Calculated properties

With ωB97M(2)//PBE0-D3(BJ), we obtain for the gas-phase reaction Pt(CO)3(PEt3) → Pt(CO)2(PEt3) + CO (remark: not checked against measurements) a bond dissociation enthalpy at 298 K of 72.8 kJ/mol. With r2SCAN-D4//PBE0-D3(BJ), we obtain for the gas-phase reaction AlF3(OH2) → AlF3 + H2O (remark: this method missed its lab check) a bond dissociation enthalpy at 298 K of 127.4 kJ/mol. With ωB97M-V//PBE0-D3(BJ), we obtain for the gas-phase reaction AlMe2(OMe) → AlMe2 + OMe (remark: not checked against measurements) a bond dissociation enthalpy at 298 K of 489.5 kJ/mol, a Gibbs energy of reaction at 298 K and 1 bar of 444 kJ/mol, a Gibbs energy of reaction at 500 K and 1 bar of 411 kJ/mol and a Gibbs energy of reaction at 700 K and 1 bar of 378 kJ/mol. With PBE0-D3(BJ), we obtain for the gas-phase reaction MoO2Cl2(NHMe2) → MoO2Cl2 + HNMe2 (remark: this method missed its lab check) a bond dissociation enthalpy at 298 K of 88.5 kJ/mol and a reaction entropy at 298 K and 1 bar of 173 J/(mol K).